monoclinic La5Ti2O12 (No. 12) / r2SCAN / plasma frequency: 0.68 eV / r.m.s. Fermi speed: 0.84 ×10⁵ m/s / ρλ: 101 ×10⁻¹⁶ Ω m² / minimum plasma frequency: 0.48 eV / largest intraband plasma frequency: 0.78 eV / ρλ product along the best axis: 82.1 ×10⁻¹⁶ Ω m²
Ba6Mg15In8 (Fm-3m) / r2SCAN / plasma frequency: 2.91 eV / r.m.s. Fermi speed: 4.52 ×10⁵ m/s / ρλ: 27.8 ×10⁻¹⁶ Ω m²
NiAuBi3 (P21/m) / r2SCAN+rVV10 / plasma frequency: 4.35 eV / r.m.s. Fermi speed: 6.50 ×10⁵ m/s / ρλ: 17.7 ×10⁻¹⁶ Ω m² / minimum plasma frequency: 3.81 eV / largest intraband plasma frequency: 5.08 eV / ρλ product along the best axis: 12.9 ×10⁻¹⁶ Ω m²
tetragonal LuNi2Si2 (No. 139) / r2SCAN / plasma frequency: 5.16 eV / r.m.s. Fermi speed: 4.79 ×10⁵ m/s / ρλ: 9.76 ×10⁻¹⁶ Ω m² / minimum plasma frequency: 4.64 eV / largest intraband plasma frequency: 6.06 eV / ρλ product along the best axis: 7.47 ×10⁻¹⁶ Ω m²
MgZrAuIn (Pmmm) / r2SCAN / plasma frequency: 4.55 eV / r.m.s. Fermi speed: 5.53 ×10⁵ m/s / ρλ: 14.1 ×10⁻¹⁶ Ω m² / minimum plasma frequency: 4.19 eV / largest intraband plasma frequency: 5.19 eV / ρλ product along the best axis: 10.7 ×10⁻¹⁶ Ω m²
orthorhombic BaCuCrTe3 (No. 63) / r2SCAN+rVV10 / plasma frequency: 1.45 eV / r.m.s. Fermi speed: 3.49 ×10⁵ m/s / ρλ: 87.2 ×10⁻¹⁶ Ω m² / minimum plasma frequency: 0.70 eV / largest intraband plasma frequency: 2.01 eV / ρλ product along the best axis: 51.1 ×10⁻¹⁶ Ω m²
tetragonal Y2Cu4GaGe3 (No. 115) / r2SCAN / plasma frequency: 4.98 eV / r.m.s. Fermi speed: 7.12 ×10⁵ m/s / ρλ: 14.7 ×10⁻¹⁶ Ω m² / minimum plasma frequency: 4.24 eV / largest intraband plasma frequency: 5.31 eV / ρλ product along the best axis: 13.0 ×10⁻¹⁶ Ω m²
Hf2PtZn (P4/mmm) / r2SCAN / plasma frequency: 4.75 eV / r.m.s. Fermi speed: 4.88 ×10⁵ m/s / ρλ: 11.0 ×10⁻¹⁶ Ω m² / minimum plasma frequency: 4.39 eV / largest intraband plasma frequency: 4.93 eV / ρλ product along the best axis: 10.2 ×10⁻¹⁶ Ω m²